Compound & Space group & Case & Theory & Remark & Result & measured \\
\hline
β-quartz SiO$_{2}$ & - & -1.2% uniaxial strain parallel to [1$\bar{1}$00] & GGA-PBEsol & - & lattice constant a 5.042 Å; lattice constant c 5.601 Å; density 2.410 g/cm³; mean distance to the nearest neighbour 1.615 Å; shortest distance from O to its first shell of neighbours 1.615 Å; longest distance from O to its first shell of neighbours 1.617 Å & unstrained SiO2 (high quartz, P6222): density 2.52 g/cm³ (theoretical density, high-temperature phase); unstrained SiO2 (β-quartz, P6222): a = 5.02, c = 5.48 Å (single crystal, high-temperature phase, stable above 573 C) \\
In$_{2}$AlPSb$_{2}$ & #12 & - & GGA-PBE & - & density of states within about 0.4 eV of the Fermi level 0.318 states/eV per atom & - \\
CoFe3 & P4/mmm & -1.5% biaxial strain in the (001) plane & GGA-PBEsol & - & lattice constant a 2.754 Å; lattice constant c 5.724 Å; density 8.659 g/cm³; mean distance to the nearest neighbour 2.415 Å; shortest distance from Co to its first shell of neighbours 2.412 Å; longest distance from Co to its first shell of neighbours 2.412 Å & - \\
InAl$_{3}$As$_{4}$ & #215 & - & GGA-PBE & without LO-TO splitting & highest zone-center phonon 351 cm-1 & - \\
Au$_{2}$CuClBr$_{2}$ & #156 & - & PBE+D3(BJ) & - & formation energy 0.00 eV/atom & - \\
Li2TaNbO6 & R3 & +2% biaxial strain in the (0001) plane & HSE06@PBE & - & calculated band gap 5.39 eV & - \\
Au$_{3}$CuSn$_{4}$ & #12 & +2% (001) biaxial strain & optB88-vdW & - & calculated band gap 0.00 eV & - \\
Nb$_{3}$Sn & #221 & - & GGA-PBEsol & - & density of states within about 0.2 eV of the Fermi level 1.029 states/eV per atom & - \\